Simulation summary

Q: What does PBEsol give for a neutral sulfur-site vacancy (next to 2 Mo and 1 W) in a sheet of NbW2Mo2S10 (supercell of 30 atoms) (remark: doubtful)?
A: The vacuum work function is 5.8 eV.

Task: estimate the r2SCAN+SOC result for the (100) surface of Ti3InN (C2/m) (4.4 Å film).
Answer: vacuum work function 3.9 eV

Task: estimate the PBEsol result for the (110) surface of Ir4PtAl5 (P4/mmm) (8.3 Å film).
Answer: vacuum work function 5.1 eV

Task: estimate the SCAN+rVV10 result for Au2GeSb (11-20) (R-3m, No. 166) (7.9-Å-thick slab).
Answer: vacuum work function 4.8 eV

Task: estimate the BEEF-vdW result for the (0001) surface of Cu2Sn3 (R-3c) (7.9 Å film).
Answer: vacuum work function 4.2 eV

Task: estimate the PBEsol result for Ti5Si (100) (Cmmm, No. 65) (3.9-Å-thick slab).
Answer: vacuum work function 3.8 eV

Task: estimate the HSE06 result for the (110) surface of NbPd (P4/mmm) (11.8 Å film).
Answer: vacuum work function 4.1 eV

Q: What does PBEsol give for TaNbMnB4 (010) (Imm2, No. 44) (4.8-Å-thick slab)?
A: The vacuum work function is 4.9 eV.

Q: What does r2SCAN give for a two-dimensional crystal of Hf2NbTe6?
A: The vacuum work function is 4.7 eV.

Task: estimate the HSE12s result for FePd2Au (110) (P4/mmm, No. 123) (5.9-Å-thick slab) (remark: doubtful).
Answer: vacuum work function 4.7 eV

Q: What does r2SCAN give for the (110) surface of LaYPdCu (F-43m) (7.5 Å film)?
A: The vacuum work function is 3.0 eV.

Task: estimate the optB88-vdW result for Ca2Cu2Ga (010) (C2/c, No. 15) (11.1-Å-thick slab).
Answer: vacuum work function 2.5 eV